Within PBE+D3(BJ), a sheet of ZrHf2S3Se3 (Cm) (thickness 1 layer) is found to have a nearest-neighbor distance averaged over all atoms of 2.583 angstrom, a distance between the outermost atomic planes of 3.273 angstrom, an a-axis length of 3.684 angstrom and a lattice parameter b of 19.09 angstrom. Within GGA-PBEsol, Cs2TeBr3Cl3 (Fmm2) is found to have a relative permittivity ε_r (electronic contribution, averaged over directions) of 3.786 and an orientationally averaged refractive index in the long-wavelength limit of 1.946. Mo2MgCdO8 (P2) was studied in GGA-PBE, where its theoretical density equals 5.240 g/cc, its nearest-neighbor distance averaged over all atoms equals 1.877 angstrom, its a-axis length equals 4.897 angstrom, its lattice parameter b equals 5.903 angstrom, its c lattice constant equals 5.006 angstrom and its conventional unit-cell parameter β equals 90.51 deg. LuCsS2 (P63/mmc) was studied in HSE, where its calculated maximum gap around the Fermi energy equals 3.063 eV and its calculated electronic gap between occupied and empty levels equals 3.063 eV.